crystal  space group  case  theory  result  experiment
Pr$_{4}$SbSe$_{3}$  Cmmm  -  r2SCAN+rVV10  density 6.70 g/cm³; energy above competing phases 7 meV/atom; states at Fermi level 0.45 per eV per atom  -
MgMo$_{2}$O$_{4}$  Fd-3m  -  r2SCAN+U  density 5.49 g/cm³; energy above competing phases -4 meV/atom  -
KBiO$_{2}$  C2/c  -  r2SCAN+rVV10  density 6.31 g/cm³; energy above competing phases -46 meV/atom; cohesive energy 3.84 eV/atom  -
Zr4SiN2  Cmcm  -  r2SCAN  density 6.50 g/cm³; energy above competing phases 67 meV/atom; cohesive energy 6.71 eV/atom; states at Fermi level 0.42 per eV per atom  -
AgCd$_{2}$InSe$_{4}$  I-42m  -  r2SCAN+rVV10  density 5.66 g/cm³; cohesive energy 3.02 eV/atom  -
Sc$_{4}$Ga$_{2}$O  I4/mmm  -  r2SCAN+rVV10  density 4.34 g/cm³; energy above competing phases 43 meV/atom; cohesive energy 5.05 eV/atom; states at Fermi level 0.22 per eV per atom  -
Au$_{7}$CdAl$_{2}$  I4/mmm  -  r2SCAN  density 14.06 g/cm³; energy above competing phases 5 meV/atom; cohesive energy 3.47 eV/atom; states at Fermi level 0.29 per eV per atom  -
AgMg$_{15}$S$_{16}$  I4/mmm  -  r2SCANh  density 2.88 g/cm³; energy above competing phases 32 meV/atom  -
Hf$_{3}$AlGe$_{5}$  Amm2  -  r2SCAN  density 9.66 g/cm³; energy above competing phases -1 meV/atom; cohesive energy 5.18 eV/atom; states at Fermi level 0.23 per eV per atom  -
Ca$_{4}$Ag$_{3}$Zn  Pmm2  -  OFR2  density 4.42 g/cm³  -
Ca2ScO3  Immm  -  r2SCAN+rVV10  density 3.83 g/cm³; energy above competing phases 83 meV/atom; cohesive energy 6.07 eV/atom; states at Fermi level 0.27 per eV per atom  -
CoZr$_{15}$O$_{32}$  P1  -  r2SCAN  density 5.99 g/cm³; energy above competing phases 60 meV/atom; cohesive energy 7.29 eV/atom  -
Ba23Sr8PdO32  Pmmm  no spin  r2SCAN0  density 5.87 g/cm³  -
Sc$_{2}$Au  Pnma  -  r2SCAN  density 7.47 g/cm³; energy above competing phases -91 meV/atom; cohesive energy 4.54 eV/atom; states at Fermi level 0.57 per eV per atom  -
PbAs2O6  P-31m  -  r2SCAN  density 6.57 g/cm³; energy above competing phases -67 meV/atom; cohesive energy 4.24 eV/atom  density = 6.42 g/cm³ (288 K, specific gravity 15/15 C, crystalline salt)
CaHgO$_{2}$  R-3m  -  r2SCAN+rVV10  density 8.18 g/cm³; energy above competing phases 138 meV/atom; cohesive energy 3.98 eV/atom  -
Ag$_{2}$CdSiTe$_{4}$  I-42m  -  r2SCAN+rVV10  density 5.80 g/cm³; energy above competing phases 12 meV/atom; cohesive energy 2.97 eV/atom  -
Hf$_{26}$Zr$_{13}$BN$_{26}$  R3  spin polarisation off  r2SCAN  density 11.21 g/cm³; cohesive energy 7.21 eV/atom; states at Fermi level 0.29 per eV per atom  -
Mg$_{2}$Zn$_{11}$  Pm-3  -  r2SCAN  density 6.46 g/cm³; energy above competing phases -7 meV/atom; cohesive energy 1.59 eV/atom; states at Fermi level 0.20 per eV per atom  -
Zr$_{7}$AlC$_{8}$  Fm-3m  spin polarisation off  r2SCAN  density 6.19 g/cm³; cohesive energy 7.26 eV/atom; states at Fermi level 0.257 per eV per atom  -
MgHf$_{3}$Pt$_{2}$  Fd-3m  -  r2SCAN  density 13.79 g/cm³; energy above competing phases 89 meV/atom; cohesive energy 6.12 eV/atom; states at Fermi level 0.80 per eV per atom  -
SnSb2Te3  P3m1  -  r2SCAN  density 6.23 g/cm³; energy above competing phases 7 meV/atom; cohesive energy 2.68 eV/atom  -
LiTi$_{2}$V$_{3}$O$_{8}$  R-3m  -  r2SCAN+U  density 4.28 g/cm³; energy above competing phases 22 meV/atom; states at Fermi level 0.22 per eV per atom  -
bismuth(III) sulfide  R-3m  -  r2SCAN+rVV10  density 6.52 g/cm³; energy above competing phases 33 meV/atom; cohesive energy 3.29 eV/atom  Bi2S3 (Pnma): cohesive energy = 1393.7 kJ/mol (298.15 K, enthalpy of atomisation at 298 K); Bi2S3 (bismuthinite, Pnma): density = 6.78 g/cm³